DFT results

hexagonal boron nitride, point defect Ti_B by DD-RSH-CAM (remark: a charge may not be stable; this method missed its lab check) -> lowest stable charge -2 e
YAG (yttrium aluminum garnet), point defect La_Y by r2SCAN with HSE06 band edges (remark: a charge may not be stable; the carriers may be the host's own) -> lowest stable charge -1 e
zinc blende indium(III) antimonide (space group F-43m, cubic), point defect Zn_i by DD-RSH-CAM (remark: a lower state may be missing; a further charge may be stable; this method missed its lab check) -> lowest stable charge 0.00 e
α-SnO (space group P4/nmm), C on O's site by HSE06 (remark: a further charge may be stable; a charge may not be stable; this method missed its lab check) -> lowest stable charge -2 e
monoclinic zirconium oxide (space group P2_1/c, monoclinic), point defect Cu_Zr by HSE06 (remark: a further charge may be stable; this method missed its lab check) -> lowest stable charge -3 e
alpha-aluminum trifluoride (space group R-3c, rhombohedral), point defect Fe_Al by HSE06 (remark: a further charge may be stable; this method missed its lab check) -> lowest stable charge -1 e
magnesium aluminum oxide spinel, point defect Cr_Al by DD-RSH-CAM (remark: this method missed its lab check) -> lowest stable charge -1 e
Dy2O3 (dysprosium(III) oxide) (space group Ia-3, cubic), point defect Zn_i by r2SCAN with HSE06 band edges (remark: a lower state may be missing; a charge may not be stable) -> lowest stable charge -2 e
Al7BN8 (space group Cm, monoclinic), point defect Zr_B, chemically ordered alloy by DD-RSH-CAM (remark: the carriers may be the host's own; a charge may not be stable; this method missed its lab check) -> lowest stable charge -2 e
2H-molybdenum(IV) selenide (space group P6_3/mmc, hexagonal), point defect Cl_Se by HSE06 (remark: a charge may not be stable; this method missed its lab check) -> lowest stable charge -1 e
zinc blende boron monophosphide (space group F-43m, cubic), point defect Y_B by DD-RSH-CAM -> lowest stable charge 0.00 e
beta-trisilicon tetranitride (space group P6_3/m, hexagonal), point defect Li_Si by DD-RSH-CAM -> lowest stable charge -3 e
Si2CN4 (silicon carbodiimide nitride) (space group Aea2, orthorhombic), point defect Gd_Si by DD-RSH-CAM (remark: a further charge may be stable; this method missed its lab check) -> lowest stable charge -1 e
ordered inverse spinel dizinc stannate (space group P4_122, tetragonal), point defect Ca_Sn by HSE06 -> lowest stable charge -2 e
greenockite (cadmium(II) sulfide), point defect C_i by r2SCAN+rVV10 with HSE06 band edges (remark: a lower state may be missing) -> lowest stable charge 0.00 e
wurtzite InN (space group P63mc), interstitial Co by r2SCAN with HSE06 band edges (remark: a lower state may be missing; a further charge may be stable; this method missed its lab check) -> lowest stable charge 1 e